Calculated properties

Y4NiMn3O12 (space group P-1) | r2SCAN+U | formation energy from the elements: -2.9 eV atom⁻¹
Cd2PoTe (space group I-42d, no. 122) | r2SCAN+rVV10 | formation energy from the elements: -0.4 eV atom⁻¹
MgPt3O6 (space group Cmmm) | r2SCAN+U | formation energy from the elements: -1.2 eV atom⁻¹
WOsCsO6 (space group Imma, no. 74) | DFT (r2SCAN) | formation energy from the elements: -1.9 eV atom⁻¹
Mn2OF3 (space group Imma, no. 74) | r2SCAN+U | formation energy from the elements: -2.6 eV atom⁻¹
Be2BO3Br (space group C2, no. 5) | r2SCAN+rVV10 | formation energy from the elements: -2.5 eV atom⁻¹
AuLiI2 (space group P-42m, no. 111) | r2SCAN+D4 | formation energy from the elements: -0.7 eV atom⁻¹
BaFe2CmO5 (space group P4/mmm, no. 123) | r2SCAN+U | formation energy from the elements: -2.5 eV atom⁻¹